crystal & symmetry & theory & E$_f$ [eV atom⁻¹] \\
\hline
Ba2SrCaS4 & P2/m & PET-MAD-S 1.6 (machine-learned potential) & -2.46 \\
triclinic In$_2$Al$_3$GaAs$_4$Sb$_2$ & P1, No. 1 & r²SCAN & -0.41 \\
orthorhombic Cd$_3$Zn$_2$Se$_2$Te$_3$ & Imm2, No. 44 & PET-OMAD-S (machine-learned potential) & -0.45 \\
monoclinic CdSn$_5$TeS$_5$ & Cm, No. 8 & SevenNet-l3i5 (machine-learned potential) & -0.40 \\